Calculated properties

Formula; Space group; Case; Theory; Remark; Result
trigonal PtSe2(0001) on tetragonal ZrO2(101); -; -; r²SCAN+rVV10; -; "shortest interfacial contact distance 3.00 Å; interfacial dipole shift -0.451 eV"
ScTiSb; #129; -; r2SCAN meta-GGA; -; "theoretical density 5.66 g cm⁻³; decomposition energy ΔE_d (compound minus competing phases) -17 meV/atom; cohesive energy of the solid 4.57 eV per atom; density of states at the Fermi level 0.73 per eV per atom"
Al host with Pt solute at T = 450 K; -; -; r2SCAN meta-GGA; -; "grain boundary segregation free energy -0.592 eV; grain boundary segregation energy for the lowest-energy site -0.788 eV; volume misfit of the solute atom -4.76 Å^3"
CrB-type NiB(010) on cubic Ca3SnO(100), lattice match 3; -; -; r²SCAN+rVV10; this method failed a lab check: work of separation; work of separation 1.21 J/m2
rhombohedral LaAlO3(0001) on TiO2(101) [P4_2/mnm]; -; -; r²SCAN+rVV10; -; "work of separation 1.91 J/m2; shortest interfacial contact distance 1.88 Å; interfacial dipole shift -1.06 eV"
BeSnAsP; #9; -; derived from HSE06 and from an estimate of the branch point (r²SCAN); -; shifted BPE referenced to the bottom of the conduction band -1.122 eV
rhombohedral MoS2(0001) on tetragonal ThOS(001); -; -; r²SCAN+rVV10; -; "work of separation 0.307 J/m2; shortest interfacial contact distance 3.39 Å; interfacial dipole shift 0.0473 eV"
rhombohedral Ba3Nb2O8(01-12) on tetragonal CaMoO4(101); -; -; r²SCAN+rVV10; -; "work of separation 1.02 J/m2; shortest interfacial contact distance 2.19 Å; interfacial dipole shift -0.161 eV"
TaN(10-11) [P-62m] on orthorhombic Ca3VN3(100), lattice match 2; -; -; r²SCAN+rVV10; -; "shortest interfacial contact distance 2.00 Å; interfacial dipole shift 2.05 eV"
cubic Mo3Ge(100) on tetragonal MgF2(110); -; -; r²SCAN+rVV10; this method failed a lab check: work of separation; work of separation 0.651 J/m2
B2 RuGa; Pm-3m; partner: MgO(001), face: (1 0 0); DFT (PBEsol); -; "W_ad on MgO(001) (DFT-PBEsol) 2.09 J/m2; wetting ratio W_ad/2γ with MgO(001) (PBEsol) 0.40"
Cmc21 Ge2ON2(100) on Cmc21 BaZnF4(110); -; -; r²SCAN+rVV10 with HSE06 band edges; -; "valence-band offset (Ge2ON2 minus BaZnF4) 0.970 eV; conduction-band offset (Ge2ON2 minus BaZnF4) -1.74 eV"